r2SCAN+rVV10 predicts that NMe3 adsorbed on bare monoclinic HfO2(-111) (intact molecule, surface coverage 0.76 nm^-2) has a shortest bond from adsorbate N to surface Hf of 2.50 Å and a largest Δr(C–N) upon adsorption of 0.030 Å.